DFT results

HSE06 hybrid DFT run on MgZnSe2 (P-4m2), interstitial Se (remark: further charges may be stable) finished: ε(2+/0) − E_v = 0.25 eV, E_c − ε(2+/0) = 2.69 eV, ε(0/2-) − E_v = 2.92 eV, E_c − ε(0/2-) = 0.02 eV
r2SCAN+rVV10 run on MgAl2S4 (R-3m), (0001) surface, ending in S over Al finished: S surface-atom displacement along the outward normal, referenced to the slab center = 0.01 angstrom
r2SCAN+rVV10 run on PdH2S4O14 (P21/c), (100) surface, ending in H over O finished: H surface-atom displacement along the outward normal, referenced to the slab center = -0.51 angstrom
HSE06 hybrid DFT run on rutile SnO2 (P42/mnm), N on O's site next to interstitial H (remark: N_O–H_i(+5) may not be converged; the host may rearrange around N_O–H_i(+5); N_O(+4) may not be converged; the host may rearrange around N_O(+4)) finished: binding energy (> 0 is attractive) for (N_O-Hᵢ)••••• from N_O•••• + Hᵢ• = -1.05 eV